rev-vdW-DF2 gives a 3-layer stack of H-MoTe2 in AbA BcB AbA stacking (bottom-up stacking notation, uppercase anions, clamped-ion calculation with symmetric dual-gate doping and 300 K carriers) (remark: not checked against measurements) a fraction of carriers in layer 1 from the bottom at a hole density of 3×10¹³ cm⁻² of 0.26, a fraction of carriers in layer 2 from the bottom at a hole density of 3×10¹³ cm⁻² of 0.48, a fraction of carriers in layer 3 from the bottom at a hole density of 3×10¹³ cm⁻² of 0.26, a fraction of carriers in layer 1 from the bottom at a hole density of 1×10¹³ cm⁻² of 0.21, a fraction of carriers in layer 2 from the bottom at a hole density of 1×10¹³ cm⁻² of 0.58 and a fraction of carriers in layer 3 from the bottom at a hole density of 1×10¹³ cm⁻² of 0.21. rev-vdW-DF2 with spin-orbit coupling gives an AP-stacked WSe₂/MoSe₂ vdW heterobilayer (bottom → top, AbA BaB) (site letters run upward, anions uppercase, layers constrained to equal in-plane lattice constants, doped between two symmetric gate electrodes, Fermi statistics at 300 K, nuclei fixed) (remark: not checked against measurements) a fraction of carriers in layer 1 from the bottom at a hole density of 3×10¹³ cm⁻² of 0.79, a fraction of carriers in layer 2 from the bottom at a hole density of 3×10¹³ cm⁻² of 0.21, a fraction of carriers in layer 1 from the bottom at a hole density of 1×10¹³ cm⁻² of 0.94, a fraction of carriers in layer 2 from the bottom at a hole density of 1×10¹³ cm⁻² of 0.06, a fraction of carriers in layer 1 from the bottom at a hole density of 0.3×10¹³ cm⁻² of 0.97 and a fraction of carriers in layer 2 from the bottom at a hole density of 0.3×10¹³ cm⁻² of 0.03. LDA predicts that a 4-layer stack of BN in Ab Bc Ca Ab stacking (bottom-up stacking notation, uppercase anions, clamped-ion calculation with symmetric dual-gate doping and 300 K carriers) (remark: not checked against measurements) has a fraction of carriers in layer 1 from the bottom at a hole density of 3×10¹³ cm⁻² of 0.60, a fraction of carriers in layer 2 from the bottom at a hole density of 3×10¹³ cm⁻² of 0.14, a fraction of carriers in layer 3 from the bottom at a hole density of 3×10¹³ cm⁻² of 0.09, a fraction of carriers in layer 4 from the bottom at a hole density of 3×10¹³ cm⁻² of 0.17, a fraction of carriers in layer 1 from the bottom at a hole density of 1×10¹³ cm⁻² of 0.81 and a fraction of carriers in layer 2 from the bottom at a hole density of 1×10¹³ cm⁻² of 0.16.